{"formula": "monoclinic stannic fluoride", "sg": "C2/c, no. 15", "xc": "B3LYP", "calculated energy gap [eV]": 5.1}
{"formula": "tetragonal Co5Pt2Fe7", "sg": "P4/mmm, no. 123", "case": "at p = 6 GPa", "xc": "r2SCAN", "calculated energy gap [eV]": 0.0}